We ran r2SCAN+rVV10 on a surface O atom (bonded to 3 Mo, and to Hf of the adsorbate; 0.2 Å above the adsorbate-free surface's top heavy atom; one of 2 alike) beside intact adsorbed HfI4 on Mo(110), with half a layer of O in threefold hollows (2×1) (coverage 0.89 per nm²) and found that its shortest bond length O-Mo is 2.04 Å, its longest bond length O-Mo is 2.24 Å and its bond length O-Hf (to the adsorbate) is 2.01 Å.